- Mg2B (space group C2/m), (010) slab, thickness t = 9.4 Å: r²SCAN work function Φ 3.80 eV
- CsPtF6, slab cut parallel to the (11-20) plane, thickness: approx. 8 Å, indexing: ordered cell, substitution: Cl for outermost F: HSE06 work function Φ 7.67 eV
- Ag2CuSnSe4 (space group I-4), (100) surface, 5.9 Å film: r2SCAN+D3(BJ) work function Φ 5.20 eV
- Ir3Rh2 (space group I4/mmm), (110) slab, thickness t = 3.8 Å: PBEsol work function Φ 5.61 eV